Task: estimate the transition-state theory on rev-vdW-DF2//r2SCAN+rVV10 result for RuO4 adsorbed on a full inhibitor layer of butyltrihydroxysilane (bound by Si(nBu)(OH)3 + H* → SiC4H11O2* + H2O; 2.8 per nm²) on a-SiO2 (4.1 OH/nm²) (supercell area 1.45 nm², p_gas = 10 Pa) (remark: not checked against measurements; one patch of a glass that a learned potential made; the slab has a lower form; with estimated vibrations).
Answer: lg θ_eq for molecular adsorption at 250 °C, with no reactions considered -9.1

Task: estimate the transition-state theory on rev-vdW-DF2//r2SCAN+rVV10 result for Mo(CO)6 adsorbed on a full inhibitor layer of pyridine (bound by pyridine → C5H4N* + ½ H2; 4.7 per nm²) on bare W(110) (1.48 nm² cell, gas at 10 Pa) (remark: not checked against measurements; with estimated vibrations).
Answer: lg θ_eq for molecular adsorption at 250 °C, with no reactions considered -10.2

Task: estimate the transition-state theory on rev-vdW-DF2//r2SCAN+rVV10 result for tricarbonyl(2,3-dimethylbutadiene)ruthenium adsorbed on a full inhibitor layer of 3-hexyne (bound by hexyne → C6H9* + ½ H2; 3.2 per nm²) on clean Ru(0001) (supercell area 1.57 nm², p_gas = 10 Pa) (remark: not checked against measurements; with estimated vibrations).
Answer: lg θ_eq for molecular adsorption at 250 °C, with no reactions considered -11.8

Task: estimate the transition-state theory on HSE06-D3(BJ)//r2SCAN+rVV10 result for tetrakis(dimethylamido)hafnium adsorbed on a full inhibitor layer of hexafluoroacetylacetone (enol) (bound by Hhfac + NH2* → C5HO2F6* + NH3; 1.7 per nm²), less one molecule per cell, on amorphous Si3N4 with 4.3 NH2 and 4.3 NH per nm² (1.16 nm² cell, gas at 10 Pa) (remark: not checked against measurements; one patch of a glass that a learned potential made; the slab has a lower form; with estimated vibrations).
Answer: lg θ_eq for molecular adsorption at 250 °C, with no reactions considered -5.9